Simulation summary

1. Nb₄SiC₂ [#63]: r2SCAN, from the optical spectrum plasma energy of the free electrons 3.02 eV
2. CdSeO₃ [#62], temperature: 300: Boltzmann equation in PET-MAD, on a structure that the potential relaxed and DFT didn't share of the lattice thermal conductivity that is tunnelling between modes at 300 K by the Boltzmann equation in a learned potential 8.51 %, share of the heat-carrying phonons' scattering that is by four-phonon collisions at 300 K by the Boltzmann equation in a learned potential 6.5 %, free path beyond which half of the heat is carried at 300 K by the Boltzmann equation in a learned potential 18.6 nm, lattice thermal conductivity along a at 300 K by the Boltzmann equation in a learned potential 3.25 W/(m K), lattice thermal conductivity along b at 300 K by the Boltzmann equation in a learned potential 3.72 W/(m K), lattice thermal conductivity along c at 300 K by the Boltzmann equation in a learned potential 4.25 W/(m K)